First-principles data

With scalar-relativistic ωB97M-V, we obtain for a pair of neutral H and Ar atoms in vacuum (lowest potential curve found, separated-atom asymptote set to zero) (remark: not checked against measurements) an interatomic potential at 0.6 Å of 40.00 eV, an interatomic potential at 0.7 Å of 23.80 eV, an interatomic potential at 0.8 Å of 14.82 eV, an interatomic potential at 0.9 Å of 9.781 eV, an interatomic potential at 1 Å of 6.814 eV and an interatomic potential at 1.1 Å of 4.957 eV.
With r²SCAN ΔSCF, we obtain for a Ga atom (neighbours O at 1.80, 1.81, 1.84 and 1.88 Å; nearest metal In at 2.99 Å; 2.21 Å from the defect) at an O vacancy (charge +2; the missing O was bonded to 3 In and 1 Ga; nearest metals In at 2.0 Å, Ga at 2.2 Å, In at 2.4 Å, In at 2.8 Å and Zn at 3.5 Å) in amorphous InGaZnO4 of low density (4.75 g/cm³) (remark: not checked against measurements; a learned potential made the glass; without the cell's charged background, about 0.2 eV higher per unit of positive charge) a Ga 2p core-level shift (CLS) from the mean Ga binding energy in the pristine film of -0.50 eV.